{"formula": "KAu3S2", "sg": "No. 166", "xc": "HSEsol", "calculated band gap [eV]": 2.39}
{"formula": "Mg4Sb2Te", "sg": "Fd-3m", "xc": "PBE", "volume [Å³/atom]": 31.6}
{"formula": "LiBS2", "sg": "I-42d", "xc": "r²SCAN+rVV10", "net magnetic moment μ [μB/atom]": 0.00}
{"formula": "CuVBr4", "sg": "No. 13", "xc": "r²SCAN+U+rVV10", "net magnetic moment μ [μB/atom]": 0.33}
{"formula": "Cs2FeO3", "sg": "No. 15", "xc": "r²SCAN", "net magnetic moment μ [μB/atom]": 0.00}
{"formula": "RbKLi2O2", "sg": "No. 129", "xc": "r²SCAN", "net magnetic moment μ [μB/atom]": 0.00}
{"formula": "TaV2C2P", "sg": "No. 194", "xc": "r²SCAN", "enthalpy of formation [eV per atom]": -0.72}
{"formula": "Mg2CoO3", "sg": "No. 71", "case": "gap: HSE06, wavelength: 400, thickness: 500", "xc": "r²SCAN+U with independent particles and HSE06's gap, at long wavelengths", "zero-frequency IPA refractive index n(0)": 1.83, "long-wavelength birefringence in the independent-particle approximation": 0.031}